{"formula": "a-InGaZnO4 at a low density of 4.75 g/cm³", "case": "O atom (bonded to 1 Ga and 2 Zn; 3.96 Å from the defect) at interstitial H (charge -1; as H on metal; nearest metals Zn at 1.6 Å, Zn at 1.7 Å, Ga at 3.7 Å, In at 3.8 Å and Zn at 3.9 Å)", "xc": "HSE06 on r²SCAN geometries", "remark": "such values missed their lab check; a learned potential made the glass; usually not the lowest form at this charge; includes a lasting rearrangement of the glass", "oxygen-17 quadrupolar coupling C_Q [MHz]": 5.96}
{"formula": "gaseous WF5(SMe2)", "case": "name: (dimethyl sulfide)pentafluorotungsten", "xc": "ωB97M-V//ωB97X-D3(BJ)", "remark": "not checked against measurements", "adiabatic EA [eV]": 1.96}
{"formula": "wurtzite GaN with Sr on 12.5% of the cation sites and Ge on 12.5% of the cation sites", "case": "stress-free, one quasi-random Ga36Sr6Ge6N48 cell", "xc": "HSE06 hybrid DFT", "remark": "the same calculation in r2SCAN+rVV10 missed its lab check", "high-frequency dielectric constant perpendicular to the c axis": 5.35, "εzz^∞ (z ∥ c)": 5.41}
{"formula": "amorphous In-Zn-O with In:Zn = 1:1", "case": "O atom (bonded to 4 Zn; 2.98 Å from the defect) at an O vacancy (charge +2; the missing O was bonded to 2 In and 2 Zn; nearest metals Zn at 2.3 Å, In at 2.5 Å, In at 2.7 Å, Zn at 3.1 Å and Zn at 3.2 Å)", "xc": "r2SCAN meta-GGA", "remark": "such values missed their lab check; a learned potential made the glass", "oxygen-17 quadrupolar coupling C_Q [MHz]": -1.92, "η (EFG)": 0.74}
{"formula": "amorphous In-Ga-Zn-O (In:Ga:Zn = 4:1:1)", "case": "O atom (bonded to 3 In at 2.06 to 2.09 Å) (the lower in coupling of 2 such), defect-free, melt-quenched sample 1", "xc": "HSE06 on r²SCAN geometries", "remark": "such values missed their lab check; a learned potential made the glass", "oxygen-17 quadrupolar coupling C_Q [MHz]": 3.63}
{"formula": "H2 on Si-terminated RhSi(011) in the MnP structure, indexed with b < a < c", "xc": "detailed balance with unit sticking on optB88-vdW//rev-vdW-DF2", "remark": "the same calculation in rev-vdW-DF2 missed its lab check on binding energies", "base-10 logarithm of the desorption rate constant in s⁻¹ at 200 °C": 11.6, "base-10 logarithm of the desorption rate constant in s⁻¹ at 300 °C": 11.5, "base-10 logarithm of the desorption rate constant in s⁻¹ at 400 °C": 11.5}
{"formula": "bare Co(0001)", "case": "reaction [C6H5N]H* + Ru(EtCp)2 → [C6H5N]Ru(EtCp)* + EtCpH (Ru(EtCp)2 = bis(ethylcyclopentadienyl)ruthenium) at a full inhibitor layer of aniline (bound by aniline → C6H6N* + ½ H2; 2.0 per nm²), 1.47 nm² cell, gas at 10 Pa", "xc": "transition-state theory on r²SCAN+rVV10", "remark": "not checked against measurements; with estimated vibrations", "log₁₀ of the Arrhenius prefactor for the surface reaction starting from the adsorbed state, in s⁻¹, at 250 °C": 13.1, "log10(k/s⁻¹) from the adsorbed state at 250 °C": -10.6}
{"formula": "vacancy-compensated Sr-doped Pca2₁ HfO2, Sr on 9.38% of cation sites and vacancies on 4.69% of O sites", "case": "σ = 0, Hf29Sr3O61 SQS (one configuration), homogeneous P reversal through P4_2/nmc", "xc": "r²SCAN+rVV10", "remark": "not checked against measurements; the polar phase is strongly distorted; the tetragonal structure is distorted; the reversed state isn't stable", "barrier to reach the tetragonal phase [meV per formula unit]": 1.9}
{"formula": "dissociation of gaseous AsH2(NCO)⁻ into AsH2 and NCO⁻", "xc": "ωB97M-V//ωB97X-D3(BJ)", "remark": "not checked against measurements", "dissociation energy at 0 K [eV]": 0.35}
{"formula": "SOCl2 adsorbed on Ru(0001), with a quarter layer of O in hcp hollows (2×2)", "case": "coverage 0.99 per nm², intact", "xc": "vdW-DF2", "remark": "not checked against measurements; at best metastable, as a reacted form is lower in r2SCAN+rVV10", "adsorption energy (negative if bound) [eV]": -0.58}
{"formula": "gas-phase dissociation SiMe3(OiPr) → SiMe2(OiPr) + CH3", "xc": "B2GP-PLYP-D3(BJ)//ωB97X-D3(BJ)", "remark": "not checked against measurements", "D_0 [eV]": 3.89}
{"formula": "diamond cubic Si", "sg": "Fd-3m", "case": "interstitial Ru, charge -1, spin 1/2, about D2d symmetry, nucleus: Si with 4 Si at 2.35 to 2.36 Å, 4.51 Å from the atom with the most spin, mean of 8 alike", "xc": "DD-PBE0 on HSE06 geometries", "remark": "the isotropic part lacks core polarization", "isotropic ²⁹Si hyperfine parameter A_iso [MHz]": -17.4, "axial spin-dipolar term b of the ²⁹Si A-tensor (A∥ = a_iso + 2b) [MHz]": -1.42}